Simulation summary

crystal & symmetry & case & method & result \\
\hline
tetragonal Sn4BiTe5 & I4/m, tetragonal & selenium substituting for tellurium (next to 1 Bi and 5 Sn), 1-in-15 replacement & r2SCAN meta-GGA & electronic DOS in a window of about ±0.4 eV centered on the Fermi energy 0.383 states/eV per atom \\
trigonal Y2SSeH2(11-20) surface & P-3m1, trigonal & film thickness 3.8 Å & PET-OMAD-S (machine-learned potential) & surface energy 0.9 J m⁻² \\
tetragonal HfNi2Cu(100) surface & I4/mmm, tetragonal & film thickness 3.8 Å & AM05 & theoretical E_gap 0.0 eV \\
tetragonal Nb6WRh & I4/mmm, tetragonal & neutral rhodium on the niobium site (8-fold site), 32 atoms per supercell, pure elements as reference & r2SCAN meta-GGA & energy of formation -0.6 eV \\